Calculated properties

[HSE06] gallium(III) nitride, nitrogen antisite on the gallium site (NGa), net magnetization 1 μB (q = +1), 0 μB (q = 0): (+1/0) donor level above the valence band = 1.85 eV, (+1/0) donor level below the conduction band = 1.36 eV
[r²SCAN] amorphous In-Zn mixed oxide with a molar In-to-Zn ratio of 1:3, O atom (bonded to 1 In and 3 Zn; 3.19 Å from the defect) at an O vacancy (charge +2; the missing O was bonded to 1 In and 3 Zn; nearest metals Zn at 2.1 Å, In at 2.2 Å, Zn at 2.3 Å, Zn at 2.4 Å and In at 3.4 Å) (remark: not checked against measurements; a learned potential made the glass; includes a lasting rearrangement of the glass; without the cell's charged background, about 0.2 eV higher per unit of positive charge; with the core hole its sign may differ): O 1s binding energy shift in the initial-state approximation, relative to the O mean in the pristine film = -0.12 eV, O 1s binding energy shift without final-state effects, relative to the same atom in the absence of the defect = 0.31 eV
[r²SCAN-D4//ωB97X-D3(BJ)] the gas-phase abstraction Co(tmeda)Cl2 + H → Co(tmeda)Cl + HCl, tmeda: tetramethylethylenediamine (remark: the same calculation in ωB97M-V missed its lab check on transition metals' reaction enthalpies): ΔrH(298 K) = -20.7 kJ/mol
[r²SCAN] nickel monoaluminide (space group No. 221), compressed along the [111] axis, cell otherwise free to relax: lowest elastic wave modulus when strained 8% in compression = 28.8 GPa, lowest elastic wave modulus when strained 10% in compression = 18.5 GPa
[rev-vdW-DF2] the reaction MoCl4(g) + 3 SiH4(g) → MoSi2(s) + SiCl4(g) + 6 H2(g) (remark: this method missed its lab check, putting depositions too far uphill): ΔE_elec of reaction = -4.50 eV, reaction Gibbs energy at 200 °C with all gaseous species at partial pressures of 1 bar = -5.79 eV, reaction Gibbs energy at 300 °C with all gaseous species at partial pressures of 1 bar = -6.02 eV, reaction Gibbs energy at 400 °C with all gaseous species at partial pressures of 1 bar = -6.27 eV
[ωB97M-V/SMD//B3LYP-D4] aqueous cleavage of the P-O bond of PO(OH)2-OPO(OH)2 (a cluster model of phosphosilicate glass) by F⁻, 3 additional explicit water molecules, 1 M etchant, associative mechanism (remark: this method missed its lab check): ΔE_elec of the reactant complex vs. separated reactants = -131.1 kJ/mol, electronic energy of the first saddle point (P–F bond making with H transfer) relative to the separated-reactant asymptote = -51.6 kJ/mol, Eel(adduct intermediate) − Eel(separated reactants) = -80.3 kJ/mol, TS2 electronic energy referenced to the free reactants (P-O bond-breaking step involving 2 H transfers) = -74.7 kJ/mol, electronic energy of the product complex relative to the isolated reactants = -156.2 kJ/mol
[ωB97M-V//r²SCAN+rVV10] a-Si3N4 surface bearing 4.3 NH2 groups and 4.3 NH groups per nm², reaction [C6H5S]* + HfCp(NMe2)3 → NMe2* + [C6H5S]Hf(C5H5)(NMe2)2 (HfCp(NMe2)3 = (cyclopentadienyl)tris(dimethylamido)hafnium) at a full inhibitor layer of benzenethiol (bound by PhSH + NH2* → C6H5S* + NH3; 3.4 per nm²), less one molecule per cell,, supercell area of 1.16 nm² (remark: not checked against measurements; from a constrained structure, not a true saddle; its edge-sharing tetrahedra may be unusually reactive; one patch of a glass that a learned potential made; the slab has a lower form): saddle-point energy relative to the isolated reactants = 3.05 eV, energy barrier with respect to the adsorbed state = 4.04 eV
[r²SCAN+rVV10] wurtzite-type ZnO with beryllium substituted on 8.33% of the cation sites, (0001) growth plane, +1% biaxial strain, disorder represented by a single quasi-random Zn44Be4O48 supercell: mean qB(Zn) = 1.29 e, mean qB(Be) = 1.77 e, mean qB(O) = -1.33 e
[ωB97M-V//ωB97X-D3(BJ)] gas-phase abstraction Ru(C2H5)Cp(CO)2 + NH2 → Ru(C2H4)Cp(CO)2 + NH3: Eckart tunnelling factor κ at 100 °C for the highest TS = 5.4, Eckart tunnelling factor κ at 200 °C for the highest TS = 2.8, Eckart tunnelling factor κ at 300 °C for the highest TS = 2, Eckart tunnelling factor κ at 400 °C for the highest TS = 1.7
[PBEsol] the Σ17 (223)[1-10] symmetric tilt grain boundary in rock-salt TiC (remark: not checked against measurements; a lower structure may exist): EGB = 1.911 J/m^2
[r²SCAN] InGaZnO4 quenched into the amorphous state at 270 K ps⁻¹, Zn atom (bonded to 5 O; to 4 O without the defect; 2.72 Å from the defect) at an O vacancy holding two H (charge +2; as one H on metal and a hydroxyl; the missing O was bonded to 2 In, 1 Ga and 1 Zn; nearest metals Ga at 1.7 Å, Zn at 2.2 Å, In at 2.3 Å, In at 2.3 Å and In at 3.7 Å) (remark: not checked against measurements; a learned potential made the glass; without the cell's charged background, about 0.2 eV higher per unit of positive charge; with the core hole its sign may differ): Zn 1s binding energy shift in the initial-state approximation, relative to the Zn mean in the pristine film = -0.39 eV, Zn 1s binding energy shift without final-state effects, relative to the same atom in the absence of the defect = -0.15 eV
[r²SCAN+rVV10 on rescaled r²SCAN geometries] vanadium (space group No. 229), nitrogen in an interstitial position (N(i)), P_NH3 = P_H2 = 1 bar, solid solution only, compounds not considered (remark: the same calculation in r2SCAN missed its lab check on heats of solution; run without spin, though r2SCAN would give the crystal moments; beyond the dilute limit, so only a formal value): log₁₀ ceq (dissolved N atoms per host atom, T = 100 °C) = 38.5, log₁₀ ceq (dissolved N atoms per host atom, T = 400 °C) = 22.0, log₁₀ ceq (dissolved N atoms per host atom, T = 800 °C) = 14.6
[HSE06] Pca2_1 ZrO2:(Y,Ce) with 6.25% Y and 3.12% Ce on the cation sublattice and 1.56% charge-compensating V_O on the O sublattice, fully relaxed, single Zr29Y2CeO63 SQS (remark: not checked against measurements): computed electronic band gap (counting any defect levels) = 3.8 eV
[PBEsol on rescaled r²SCAN geometries] Al (space group Fm-3m), O trapped at a vacancy, O next to 3 Al (remark: not checked against measurements): binding energy Eb between the vacancy and the O interstitial (zero-point vibrations omitted, positive if binding is favourable) = 0.06 eV, O–vacancy binding energy (relative to interstitial O, positive for attraction, with r2SCAN ZPE correction) = 0.06 eV
[HSE06] monoclinic hafnium dioxide (space group No. 14), pair made of substitutional magnesium on the hafnium site and copper in an interstitial position (Mg(Hf)–Cu(i)), global-minimum configuration found for each charge state (remark: not checked against measurements): defect relaxation volume for q = 0 = 4.2 Å3
[LAK + Landauer transport] Σ7 (41-50)[0001] symmetric tilt grain boundary in hcp Ru (remark: the same calculation in r2SCAN missed its lab check): AR = 0.783 fΩ m², electron reflection coefficient R (mean) = 53.1 %, Landauer G/A = 0.6785 ×10¹⁵ S/m²